Crystal; Space group; Theory; a-axis lattice constant [Å]; b [Å]; c-axis lattice parameter [Å]; Crystallographic density Dx [g cm⁻³]; Mean NN distance [Å]; Cell angle beta (conventional cell) [°]
HfSnPt2S8; P2/m; r2SCAN+rVV10; 6.237; 3.587; 11.22; 6.245; 2.467; 90.61